Crystal	Space group	Case	Theory	Remark	Substitution energy [eV]
L12 Pt₃Ti	-	Bi_Pt, 1 out of 24	MACE-MPA-0 (machine-learned potential)	-	2.7
K₃TeH	Pm3̄m	S_Te, 1 out of 8	r2SCAN meta-GGA	-	0.4
MAX-phase GaTi₂N	-	Pb_Ti, 1 out of 16	HSE06 hybrid DFT	-	5.5
famatinite Cu₃SbS₄	-	Si_S, 1 out of 16	DFT-LDA	doubtful: it includes the strain energy of another functional's geometry	1.8
Ge₂Se₃	R3̄m	P_Se (6-fold site), 1 out of 21	HSE06 hybrid DFT	doubtful: it includes the strain energy of another functional's geometry	0.5
α-plumbic oxide	-	Li_Pb, 1 out of 8	r2SCAN+rVV10	-	4.0
Al₂In₃As₂Sb₃	Cm	Zn_Al (site 2 of 2), 1 out of 6	PBEsol+D3(BJ)	doubtful: it includes the strain energy of another functional's geometry	0.3
HgMgTe₂	P3m1	Li_Mg, 1 out of 9	LAK	doubtful: it includes the strain energy of another functional's geometry	0.7
Co₇Hf₄Ge₆	Im3̄m	Ta_Hf, 1 out of 8	DFT (PBEsol)	-	1.3
Zn₃Pt	Pmmn	Pd_Pt, 1 out of 8	r2SCAN meta-GGA	-	0.3
AlB2-type zirconium boride	-	Mg_Zr, 1 out of 8	MS0	doubtful: it includes the strain energy of another functional's geometry	3.0
Ga₃Mo	P4₂/mnm	Al_Ga (3-fold site), 1 out of 24	HSE06 hybrid DFT	-	0.0
CuYSrS₃	Cmcm	P_S (5-fold site), 1 out of 18	r2SCAN+rVV10+SOC	doubtful: it includes the strain energy of another functional's geometry	3.0
Cu₃AsS₄	I4̄2m	Mg_Cu (site 1 of 2), 1 out of 15	DFT (PBEsol)	-	-1.6
Sr₅Ge₃	I4/mcm	Sb_Ge (9-fold site), 1 out of 12	N12	doubtful: it includes the strain energy of another functional's geometry	-0.9
Sn₂SrTe₃	Pmc2₁	Bi_Sn (6-fold site), 1 out of 8	DFT-LDA	doubtful: it includes the strain energy of another functional's geometry	0.7
AlMn₃Sc₂	R3̄m	Mg_Sc, 1 out of 8	MACE-MPA-0 (machine-learned potential)	-	0.7
Zn₃BeSe₄	R3m	Sb_Se (site 4 of 4), 1 out of 16	MACE-MPA-0 (machine-learned potential)	-	2.5
Sc₃SiC	Pm3̄m	As_Si, 1 out of 7	PET-OMat-S (machine-learned potential)	-	-0.5
RhNiP	P4/nmm	Au substituting for Ni, 1 in 8	AM05	doubtful: it includes the strain energy of another functional's geometry	3.0
InSb	P3m1	Sc substituting for In, 1 in 18	HSE06 hybrid DFT	doubtful: it includes the strain energy of another functional's geometry	-0.7
PtFeTi₂	P4/mmm	Sc_Ti, 1 out of 16	HSE06 hybrid DFT	doubtful: it includes the strain energy of another functional's geometry	0.0
tetradymite-type Bi2Te2Se	R-3m	Si substituting for Se, 1 in 7	optB88-vdW	doubtful: it includes the strain energy of another functional's geometry	2.9
Al₂ZnSc₂	P4/mbm	Ga_Al, 1 out of 16	OFR2	doubtful: it includes the strain energy of another functional's geometry	-0.4
Fe5GaP	P4/mmm	Ni substituting for Fe (12-fold site), 1 in 20	HSE06 hybrid DFT	-	-0.3
TiLu₂MgO₆	P2₁/c	Fe_Ti, 1 out of 4	r2SCAN+rVV10	-	6.1
hexagonal dilithium peroxide	P6₃/mmc	Ti_Li (site 2 of 2), 1 out of 16	r2SCAN meta-GGA	-	-5.6
GaIn₇As₇Sb	Cm	Zn_In (site 1 of 5), 1 out of 14	SCAN+rVV10	doubtful: it includes the strain energy of another functional's geometry	0.6
Cd₄MgS₂Se₃	Cm	Zn_Cd (site 2 of 4), 1 out of 12	DFT (PBEsol)	-	-0.1
enargite-type copper selenophosphate	-	Hg_Cu (site 1 of 2), 1 out of 12	DFT (PBEsol)	-	0.7
Pt₂B	P6₃/mmc	Ti_Pt, 1 out of 16	PET-MAD-S 1.6 (machine-learned potential)	-	-1.3
Pd₅LaP	P4/mmm	Ca_La, 1 out of 4	HSE06 hybrid DFT	-	0.4